DFT-HSE06 run on C3 Mn2 O9 [P1, triclinic] finished: calculated direct band gap = 2.42 eV
DFT-HSE06 run on ordered Hg0.5Cd0.5Te [I-42d, tetragonal] finished: calculated direct band gap = 0.75 eV, calculated SOC-corrected band gap = 0.45 eV, calculated direct gap Eg,dir with spin-orbit coupling included = 0.45 eV
DFT-r2SCAN run on Cu1 S3 Sc1 Sr1 [Cmcm, orthorhombic] finished: calculated direct band gap = 1.33 eV
DFT-r2SCAN run on Ba2 O6 Pu1 Rb1 [P2_1/c, monoclinic] finished: calculated direct band gap = 2.34 eV, calculated SOC-corrected band gap = 1.59 eV
DFT-HSE06 run on Ba2 O6 Pd1 Ru1 [I4/m, tetragonal] finished: calculated direct band gap = 0.50 eV
DFT-HSE06 run on C9H21Cl2N3OPt [P-1, triclinic] finished: calculated direct band gap = 4.33 eV, calculated SOC-corrected band gap = 4.16 eV, calculated direct gap Eg,dir with spin-orbit coupling included = 4.18 eV
DFT-HSE06 run on C4H9N [P2_1/c, monoclinic] finished: calculated direct band gap = 5.63 eV, calculated SOC-corrected band gap = 5.63 eV
GW (G0W0 from r2SCAN) run on Ba2 Nb6 O21 Te2 [C2/m, monoclinic] finished: calculated direct band gap = 3.90 eV, quasi-particle pole strength at the valence band top = 0.74, quasiparticle renormalization factor Z at the CBM = 0.78, calculated SOC-corrected band gap = 3.88 eV, calculated direct gap Eg,dir with spin-orbit coupling included = 3.91 eV